Computed values

crystal & space group & method & result \\
\hline
KLaS$_2$ & P6$_3$/mmc, no. 194 & r2SCAN+rVV10 & formation energy -2.2 eV/atom \\
TiMoBe4 & F-43m & GGA-PBEsol & lowest optical vibration at Γ 243 cm⁻¹; highest vibration at Γ, without the longitudinal shift 722 cm⁻¹; root-mean-square frequency of the vibrations 422 cm⁻¹ \\
InO$_4$PZn & Pna2$_1$, no. 33 & r2SCAN+rVV10 & largest longitudinal piezoelectric stress coefficient 0.53 C/m²; largest transverse coefficient e31,f of a clamped film 1.06 C/m²; hydrostatic piezoelectric coefficient 0.5 pC/N; least principal strain coefficient in a field along the polar axis -3.7 pC/N \\
Li4TaB4 & P-3m1 & r²SCAN & phonon-limited resistivity at 300 K along the best direction in r2SCAN 8.80 μΩ cm; ratio of the highest to the lowest resistivity by direction in r2SCAN 6.01; phonon-limited resistivity at 77 K by Ziman's formula in r2SCAN 1.08 μΩ cm; rise of the phonon-limited resistivity with temperature at 300 K in r2SCAN 0.44 % per K; Drude lifetime of the electrons at 300 K in r2SCAN 16.7 fs; plasma energy in r2SCAN 4.91 eV \\